Computed values

Compound & Space group & Case & Functional & Remark & Result \\
\hline
alpha-alumina & R$\bar{3}$c, no. 167 & Re replacing Al ($\mathrm{Re_{Al}}$), charge +1, spin 3/2, about C3 symmetry, nucleus: Al with 6 O at 1.85 to 1.97 Å, 3.3 Å from the atom with the most spin, mean of 3 alike & r2SCAN on HSE06 geometries & - & ²⁷Al quadrupolar coupling constant 1.69 MHz; atomic spin population (Voronoi partitioning) 0.005 electrons \\
m-hafnium oxide & - & Sn–W complex ($\mathrm{Sn_{Hf}}$–$\mathrm{W_{Hf}}$), charge -2, spin 1, about C1 symmetry, nucleus: Hf with 7 O at 2.06 to 2.26 Å, 3.39 Å from the atom with the most spin & DD-PBE0 on HSE06 geometries & - & atomic spin population (Voronoi partitioning) 0.004 electrons \\
low-cristobalite SiO$_{2}$(101) (single-silanol coverage: 4.9 nm⁻²) & - & band of the bend of OH bonded to Mo (one mode per cell) at the reacting site before the step O-MoCl3(OH)* + H2O → O-MoCl2(OH)2* + HCl (earlier: MoCl5 binds at O-H and loses Cl as HCl, then H2O replaces the grafted group's Cl with OH, releasing HCl), 1.6 nm² surface cell & rev-vdW-DF2 & not checked against measurements & IR intensity per cell with the field normal to the surface 0.2 km/mol \\
the reaction (CH3)3CNH2* → (CH3)3CNH* + H* on Mo(110) precovered with 10.7 F per nm² & - & 1.12 nm² cell & rev-vdW-DF2 & the layer has a lower arrangement that the search missed; the layer rearranges into a higher form than its reference, and a lower one may exist & breaking N-H bond distance at the TS 1.45 Å; rigid-slab imaginary frequency at the first-order saddle point, given as a positive number 1233 cm⁻¹; Q$_{ads}$^TS (Bader, net) -0.13 e; ΔE$_{ZPE}$‡ for the forward reaction -0.18 eV \\